* CsTeSe3 (P21/c), (001) surface, 13.1 Å film: DFT (PBEsol) VBM depth below vacuum 3.59 eV
* gallium aluminum telluride GaAl2Te3 (C2/m), 2D form, 2-layer stack: rVV10 VBM depth below vacuum 5.13 eV
* copper aluminum selenide CuAlSe2 (P42/m), (101) surface, 16.7 Å thin film: r2SCAN+D3(BJ) VBM depth below vacuum 5.86 eV
* nickel tungsten oxide NiWO4 (P21/c), (001) surface, 5.0 Å thin film: HSEsol VBM depth below vacuum 8.09 eV
* HgGaTeI, 2D form: hybrid DFT (HSE06) (remark: doubtful) VBM depth below vacuum 6.00 eV
* clinopyroxene NaFeGe2O6(110) slab, 13.1 Å thin film: DFT (PBEsol) (remark: not the ground state) VBM depth below vacuum 6.27 eV
* Ge2Si(10-10) slab (P-3m1), H-passivated thin film, t = 13.7 Å: DFT (PBEsol) VBM depth below vacuum 4.46 eV
* sodium zirconium chloride Na2ZrCl6 (R-3), 2D form, 2-layer stack: MS-PBEl VBM depth below vacuum 8.28 eV
* Ca3W2N6 (I4/mmm), (101) surface, 7.6 Å film: DFT (LDA) VBM depth below vacuum 4.28 eV
* BiAs3S6 (P21/m), 2D form, 1-layer: rVV10 VBM depth below vacuum 5.52 eV
* yttrium indium iodide YInI6, neutral missing Y atom (V_Y) in a sheet, supercell of 32 atoms: DFT (r2SCAN) VBM depth below vacuum 6.60 eV
* CdHg4SSe4(100) slab (Imm2), 8.6 Å thin film: optB88-vdW VBM depth below vacuum 5.65 eV